{"compound": "W5Si3", "space_group": "I4/mcm, tetragonal", "method": "r2SCAN", "remark": "not checked against measurements", "relative Fermi surface area of closed hole-like pockets [%]": 39, "open-sheet share of the Fermi surface area [%]": 24, "relative Fermi surface area of closed electron-like pockets [%]": 37}
{"compound": "B2 CuBe", "method": "r2SCAN", "remark": "not checked against measurements", "open-sheet share of the Fermi surface area [%]": 86, "relative Fermi surface area of closed hole-like pockets [%]": 14}
{"compound": "L12 ScRh3", "method": "r2SCAN", "remark": "not checked against measurements", "open-sheet share of the Fermi surface area [%]": 43, "relative Fermi surface area of closed hole-like pockets [%]": 42, "relative Fermi surface area of closed electron-like pockets [%]": 15}
{"compound": "o-ScRuSi", "method": "r2SCAN", "remark": "not checked against measurements", "open-sheet share of the Fermi surface area [%]": 100}
{"compound": "Zr2Al", "space_group": "I4/mcm, tetragonal", "method": "r2SCAN", "remark": "not checked against measurements", "open-sheet share of the Fermi surface area [%]": 46, "relative Fermi surface area of closed electron-like pockets [%]": 40, "relative Fermi surface area of closed hole-like pockets [%]": 14}
{"compound": "B1 TiC", "method": "r2SCAN", "remark": "not checked against measurements", "relative Fermi surface area of closed electron-like pockets [%]": 59, "relative Fermi surface area of closed hole-like pockets [%]": 40}
{"compound": "YNi2Si2", "space_group": "I4/mmm", "method": "r2SCAN", "remark": "not checked against measurements", "open-sheet share of the Fermi surface area [%]": 79, "relative Fermi surface area of closed hole-like pockets [%]": 22}
{"compound": "LaNi2Si", "space_group": "R-3m", "method": "r2SCAN", "remark": "not checked against measurements", "open-sheet share of the Fermi surface area [%]": 78, "relative Fermi surface area of closed hole-like pockets [%]": 22}
{"compound": "NiCuSb2", "space_group": "P-3m1, trigonal", "method": "r2SCAN", "remark": "not checked against measurements", "open-sheet share of the Fermi surface area [%]": 100}
{"compound": "B2 ScAl", "space_group": "Pm-3m", "method": "r2SCAN", "remark": "not checked against measurements", "relative Fermi surface area of closed electron-like pockets [%]": 52, "relative Fermi surface area of closed hole-like pockets [%]": 49}
{"compound": "TaPd2", "space_group": "Immm, orthorhombic", "method": "r2SCAN", "remark": "not checked against measurements", "open-sheet share of the Fermi surface area [%]": 100}
{"compound": "PtAg3", "space_group": "Pm-3m, cubic", "method": "r2SCAN", "remark": "not checked against measurements", "open-sheet share of the Fermi surface area [%]": 95, "relative Fermi surface area of closed hole-like pockets [%]": 5}
{"compound": "FeB-type TiB", "method": "r2SCAN", "remark": "not checked against measurements", "open-sheet share of the Fermi surface area [%]": 96, "relative Fermi surface area of closed hole-like pockets [%]": 4}
{"compound": "B2 PdCu", "method": "r2SCAN", "remark": "not checked against measurements", "open-sheet share of the Fermi surface area [%]": 84, "relative Fermi surface area of closed hole-like pockets [%]": 16}
{"compound": "Ti2Rh", "space_group": "I4/mmm, tetragonal", "method": "r2SCAN", "remark": "not checked against measurements", "open-sheet share of the Fermi surface area [%]": 100}
{"compound": "TiRe", "space_group": "Pm-3m, cubic", "method": "r2SCAN", "remark": "not checked against measurements", "open-sheet share of the Fermi surface area [%]": 36, "relative Fermi surface area of closed hole-like pockets [%]": 65}